When an O atom (bonded to 3 Ga; 3.09 Å from the defect) at an O vacancy (charge +2; the missing O was bonded to 2 In and 1 Zn; nearest metals In at 2.2 Å, Zn at 2.5 Å, Ga at 2.9 Å, In at 3.4 Å and Zn at 3.5 Å) in amorphous InGaZnO4 (cooled at 3 K/ps) is calculated with HSE06 on r2SCAN geometries (remark: such values missed their lab check; a learned potential made the glass), the ¹⁷O NMR quadrupolar coupling parameter C_Q is 6.23 MHz.